DFT results

reaction HfH(cyclo[CCHCHCHCH])Cp(NH)Cl* → HfH(cyclo[CCHCHCHCH])CpCl* + NH* on Hf/N-terminated HfN(100) | rev-vdW-DF2 (remark: this method missed its lab check; the barrier may be too low, as DFT didn't follow the whole path) | activation barrier relative to the adsorbed reactant 2.06 eV
Si2H6* → SiH3SiH2* + H* step on Si-terminated CoSi2(111) at a 1,4-diisopropyl-1,4-diazabutadiene (iPr-dad) precoverage of 0.7 nm⁻², 1.49 nm² cell, iPr-dad: 1,4-diisopropyl-1,4-diazabutadiene | rev-vdW-DF2 (remark: this method missed its lab check on clean surfaces' barriers) | activation barrier relative to the adsorbed reactant 0.49 eV | reverse barrier referenced to the products adsorbed separately 1.55 eV | E_TS − E(gas-phase reactant) 0.03 eV
surface reaction Ti(CH3)2(ad) → Ti(CH3)(ad) + CH3(ad) on Si-terminated TiSi2(021) (C49 phase, axis order a < c < b) | RPBE//rev-vdW-DF2 (remark: a bond is so stretched that an adsorbate may be little more than its pieces; the top lies below the separated reactants or products) | activation barrier relative to the adsorbed reactant -0.02 eV
the reaction Mo(PhMe)2* → Mo(cyclo[C(CH2)CHCHCHCHCH])(PhMe)* + H* on Mo(110) precovered with 9.1 CO per nm², 1.75 nm² cell | rev-vdW-DF2 (remark: this method missed its lab check on clean surfaces' barriers) | activation barrier relative to the adsorbed reactant 0.28 eV | ΔE_TS relative to the clean surface (gas-phase reference for both) -0.03 eV
CH3CH(CH3)NCHCHNC(CH3)CH3(a) → CH3CH(CH3)NCHCNC(CH3)CH3(a) + H(a) on the Ni(111) facet | r²SCAN+rVV10//rev-vdW-DF2 (remark: the same calculation in rev-vdW-DF2 missed its lab check) | activation barrier relative to the adsorbed reactant 0.44 eV
the reaction SiH2I2* → SiH2I* + I* on Co/Si-terminated CoSi(100) precovered with 1.9 (EtCp) per nm², 1.56 nm² cell | r²SCAN+rVV10//rev-vdW-DF2 (remark: the same calculation in rev-vdW-DF2 missed its lab check on clean surfaces' barriers; it may split as it lands; the barrier may be too low, as DFT didn't follow the whole path; the slab's lower magnetic state isn't used) | activation barrier relative to the adsorbed reactant 0.81 eV
the reaction ZrBr2* → ZrBr* + Br* on Al-terminated D023-ZrAl3(110) | optB88-vdW//rev-vdW-DF2 (remark: the same calculation in rev-vdW-DF2 missed its lab check; the saddle has no imaginary mode on a rigid slab) | activation barrier relative to the adsorbed reactant 0.59 eV
elementary step N2H4* ⟶ NH2NH* + H* on an Ir(111) surface precovered with hexafluoroacetylacetonate at 1.9 nm⁻², 1.61 nm² cell, hfac: hexafluoroacetylacetonate | RPBE//rev-vdW-DF2 (remark: the barrier may be too high, as the path starts above the reactants' lowest state) | activation barrier relative to the adsorbed reactant 0.91 eV | reverse barrier referenced to the products adsorbed separately 1.03 eV